CuCdZn2O4 (No. 6)
functional: MACE-MPA-0 (machine-learned potential)
Voigt–Reuss–Hill shear modulus: 25.56 GPa
isotropic Young's modulus in the Voigt–Reuss–Hill (VRH) scheme: 71.25 GPa
Hill-averaged Poisson ratio: 0.394
longitudinal wave speed c_L in a polycrystal: 5.012 km/s
transverse sound velocity v_t of the polycrystalline aggregate: 2.099 km/s
Debye temperature from elastic constants: 298.6 K